Computed values

Ca2YTh3Sb6 [C2/m, monoclinic] by r2SCAN => shear elastic modulus 35 GPa, E 88 GPa
Tl3In3SiS8 [Cc, monoclinic] by r2SCAN+rVV10 => volume 27.4 Å3/atom
CuZnGa2Si3BN8 [Pc, monoclinic], Fe-for-Ga substitution (Fe_Ga) by r2SCAN, against HSE06's band edges => EA − EV 1.87 eV, deepest defect energy level (above the VBM or below the CBM, whichever is closer) 1.70 eV
B16C9N13 [P-3] by r2SCAN => magnetic moment 0.00 μ_B/atom
Li4Sc7Zr10N19(0001) surface [P3m1, trigonal] by r2SCAN => γ_surf 0.55 J m-2
HgCdP4 [P21/c, monoclinic] by r2SCAN+rVV10 => calculated E_gap 0.56 eV
ThAl2Ge2(01-12) surface [P-3m1, trigonal] by r2SCAN => γ_surf 0.74 J m-2
LaIr3 [P63/mmc, hexagonal] by r2SCAN+rVV10 => magnetic moment 0.00 μ_B/atom